DFT results

Within r2SCAN meta-GGA, plutonium nickel arsenide (PuNiAs) (space group P63/mmc, no. 194) is found to have a volume of 18.8 Å³ per atom. Sc6CoIn2 intermetallic (space group P-62m, no. 189) was studied in r2SCAN meta-GGA, where its interband ε2 (3 eV) equals 12 and its interband ε2 (5 eV) equals 6.2.